Rb2BrI (R-3m) by BEEF-vdW => lowest q = 0 optical phonon frequency ν_opt (minus sign if imaginary) 54.59 1/cm
1T-VS2, under uniaxial strain of +1.2% in the [11-20] direction by HSE06+D3(BJ) => lowest q = 0 optical phonon frequency ν_opt (minus sign if imaginary) 199.9 1/cm
Al3B2As4Sb (R3m, No. 160) by MACE-MPA-0 (machine-learned potential) => lowest q = 0 optical phonon frequency ν_opt (minus sign if imaginary) 43.79 1/cm
BaAgZnGa2 (I-4m2) by DFT-PBEsol => lowest q = 0 optical phonon frequency ν_opt (minus sign if imaginary) 42.79 1/cm
ZnAgCaSi2 (I-4m2, No. 119), (001) in-plane biaxial strain of +3% by DFT-HSE06 => lowest q = 0 optical phonon frequency ν_opt (minus sign if imaginary) 77.46 1/cm
AlPd2Ta (P4/mmm, No. 123) by DFT-HSE06 => lowest q = 0 optical phonon frequency ν_opt (minus sign if imaginary) 115.8 1/cm
InB3P2As2 (Cm, No. 8) by GFN1-xTB (tight binding) => lowest q = 0 optical phonon frequency ν_opt (minus sign if imaginary) -84.50 1/cm
W5Nb2 (R-3m, No. 166), (0001) in-plane biaxial strain of -0.5% by DFT-HSE06 (remark: doubtful: differences from other cells or methods may come from unequal k-meshes, smearings or other settings) => lowest q = 0 optical phonon frequency ν_opt (minus sign if imaginary) 144.5 1/cm
Nb2PtAu (P4/mmm) by DFT-PBEsol => lowest q = 0 optical phonon frequency ν_opt (minus sign if imaginary) 67.33 1/cm, phonon contribution to the basal-plane electrical resistivity at 300 K 12.13 μΩ-cm, ρ_c (phonon-limited, 300 K) 17.62 μΩ-cm, e-ph coupling constant 0.473, average distance an electron travels between collisions at 300 K 7.487 nm
Hg3CdTe4 (R3m, No. 160) by Stillinger-Weber (force field) => lowest q = 0 optical phonon frequency ν_opt (minus sign if imaginary) 27.26 1/cm
BiLiSSe (R3m, No. 160) by DFT-PBEsol => lowest q = 0 optical phonon frequency ν_opt (minus sign if imaginary) 80.26 1/cm
Na2ThPbSeS3 (Pm) by SevenNet-0 (machine-learned potential) => lowest q = 0 optical phonon frequency ν_opt (minus sign if imaginary) 38.57 1/cm